First-principles data

PBE run on ordered AlP₀.₅As₀.₅ (P4̄m2), neutral vacancy on the As sublattice, 32-atom cell, μi = μi(pure element) finished: defect formation energy = 3.77 eV
PBEsol run on Ge₂PbC₃ (P3m1), neutral Pb-on-Ge antisite (site 2 of 2), 24-atom cell, μi = μi(pure element) finished: defect formation energy = 1.78 eV
WC run on Ga2AlN3 (Cmc21), neutral N vacancy (site 3 of 3), 24-atom cell, from the pure elements (remark: doubtful: it includes the strain energy of another functional's geometry) finished: defect formation energy = 4.44 eV
PBEsol run on LaNi₂Si (R3̄m), neutral vacancy on the Si sublattice, 32-atom cell, μi = μi(pure element) finished: defect formation energy = 3.57 eV
r2SCAN+D3(BJ) run on Mg₃CdZn₂O₆ (P3m1), neutral Cd-on-Zn antisite (site 1 of 2), 36-atom cell, μi = μi(pure element) (remark: doubtful: it includes the strain energy of another functional's geometry) finished: defect formation energy = 1.05 eV
PBE run on Y₂RhZn (P4/mmm), neutral Rh-on-Zn antisite, 32-atom cell, μi = μi(pure element) finished: defect formation energy = -0.93 eV
MACE-MPA-0 (machine-learned potential) run on PtPd₂Ni₃Si₃ (Amm2), neutral vacancy on the Pd sublattice, 36-atom cell, μi = μi(pure element) finished: defect formation energy = 1.49 eV
WC run on PbTi3O8 (Cmmm), neutral Ti vacancy (site 1 of 2), 24-atom cell, from the pure elements finished: defect formation energy = 15.00 eV
SevenNet-0 (machine-learned potential) run on ordered In₀.₂Ga₀.₈Sb (Cm), neutral Ga-on-Sb antisite (site 5 of 5), 30-atom cell, μi = μi(pure element) finished: defect formation energy = 0.66 eV
MACE-MPA-0 (machine-learned potential) run on C15 ScNi₂, neutral N at an interstitial site, 24-site supercell, μ_Ni at the Ni-rich limit finished: defect formation energy = 0.04 eV
PBEsol run on Cu₂InAlO₄ (P3̄m1), neutral vacancy on the Cu sublattice, 32-atom cell, μi = μi(pure element) (remark: doubtful: it includes the strain energy of another functional's geometry) finished: defect formation energy = 1.28 eV
MACE-MPA-0 (machine-learned potential) run on Ti₄Co₇Ge₆ (Im3̄m), neutral Ge-on-Co antisite (6-fold site), 34-atom cell, μi = μi(pure element) finished: defect formation energy = 3.68 eV